According to PBEsol, Ta4Nb3Ti in #123 has a wavenumber of the lowest-lying optical phonon at the Brillouin zone centre (negative if imaginary) of 39.52 cm-1.
According to HSE06, LaCu in #63 has a wavenumber of the lowest-lying optical phonon at the Brillouin zone centre (negative if imaginary) of 71.06 cm-1.
According to PBEsol, Ga5NAs4 in #82 has a theoretical direct gap Eg,dir of 0.336 eV.
According to PBEsol, La2ScRhZn2 in #139 has a theoretical energy band gap of 0.00 eV.